RuPt2RhNi2 [C2] / DFT-PBEsol / mean distance from Rh to its 12 nearest neighbours 2.646 Å / mean distance from Pt to its 12 nearest neighbours 2.650 Å
CoRh2Ir [Pmm2] / DFT-PBE / mean distance from Rh to its 12 nearest neighbours 2.682 Å
NiRh3Cu2Al2 [Fmm2] / DFT-PBEsol / mean distance from Rh to its 12 nearest neighbours 2.627 Å
RuPtRh2Ni2 [C2/m] / DFT-PBEsol / mean distance from Rh to its 12 nearest neighbours 2.629 Å / mean distance from Pt to its 12 nearest neighbours 2.631 Å